Crystal & Space group & System & Theory & Result \\
\hline
ZrTa$_2$Fe$_3$ & P4/mmm & ISPIN = 1 & r2SCAN & calculated band gap 0.00 eV \\
InGe$_2$Te$_3$ & Immm & - & PBEsol & formation energy from the elements -0.14 eV per atom \\